When monoclinic Sn₂Pd₂TiZr in No. 6 is calculated with DFT-r2SCAN, the formation energy from the elements is -0.74 eV/atom.
When monoclinic PaLi₂NaS₄ in No. 10 is calculated with DFT-r2SCAN, the formation energy from the elements is -1.65 eV/atom.
When tetragonal Pt₉NiV₂ in No. 123 is calculated with DFT-r2SCAN, the formation energy from the elements is -0.40 eV/atom.
When orthorhombic Pd₅Y₃ in No. 63 is calculated with DFT-r2SCAN, the formation energy from the elements is -0.93 eV/atom.